- pristine (100) surface of TiN, tris(acetylacetonato)rhodium adsorbed, 1.78 nm² supercell: RPBE//r2SCAN+rVV10 (remark: not checked against measurements; crowded by its periodic images; the adsorbed molecule has a nearly broken bond) molecular adsorption energy, E(surface + molecule) − E(surface) − E(molecule) -0.20 eV
- bare (110) face of tungsten, MoCl5 adsorbed on a full inhibitor layer of (dimethylamino)dimethyl(3,3,3-trifluoropropyl)silane (bound by SiMe2(C2H4CF3)(NMe2) → SiC6H13NF3* + CH3*; 1.3 per nm²), less one molecule per cell,, 1.48 nm² supercell: rev-vdW-DF2//r2SCAN+rVV10 (remark: not checked against measurements) molecular adsorption energy, E(surface + molecule) − E(surface) − E(molecule) -5.88 eV